Simulation summary

Crystal & Symmetry & Case & Theory & Remark & Activation energy for Ir-vacancy-mediated diffusion at equilibrium under Ir-rich conditions, referenced to the most stable site [eV] & Q (V_Ir mechanism, equilibrium, O-rich, from the most stable site) [eV] \\
\hline
IrO2 & P42/mnm & dissolved Ti, rich limits set by the pure elements or spontaneous vacancies, ignoring other compounds & optB86b-vdW on r2SCAN geometries & the same calculation in r2SCAN missed its lab check; this route is in doubt & 7.53 & 4.69 \\